{"compound": "monolayer AlInS3 in the α-In2Se3 structure with atomic sequence S–Al–S–In–S from bottom to top", "system": "the polar form is the one with its fourfold metal below, in a form with sixfold metals and the middle anion off-centre, on its own relaxed lattice", "method": "r2SCAN", "remark": "not checked against measurements", "energy relative to the polar form [meV per 5-atom cell]": 214.58}
{"compound": "α-In2Se3-type In2SeTe2 monolayer ordered Se-In-Te-In-Te upward", "system": "the polar form is the one with its fourfold metal below, in a form with sixfold metals and the middle anion off-centre, on the polar form's lattice", "method": "r2SCAN+rVV10", "remark": "not checked against measurements; rough, as the gap is nearly or fully closed", "energy relative to the polar form [meV per 5-atom cell]": -1.87}
{"compound": "α-In2Se3-type Ga2SeTe2 monolayer ordered Se-Ga-Te-Ga-Te upward", "system": "the polar form is the one with its fourfold metal below, in a form with both metals fourfold, on its own relaxed lattice", "method": "r2SCAN+rVV10", "remark": "not checked against measurements; rough, as the gap is nearly or fully closed; the gap closes away from the polar form, so it's sensitive to the k-mesh; the polar form is unstable", "energy relative to the polar form [meV per 5-atom cell]": -91.35}
{"compound": "an α-In2Se3-type monolayer of Ga2Se2Te (Se-Ga-Te-Ga-Se from the bottom)", "system": "in a form with one fourfold metal, as in the polar form, but sheared, on its own relaxed lattice", "method": "r2SCAN+rVV10", "remark": "not checked against measurements; rough, as the gap is nearly or fully closed; the gap closes away from the polar form, so it's sensitive to the k-mesh; the polar form is unstable", "energy relative to the polar form [meV per 5-atom cell]": -10.38}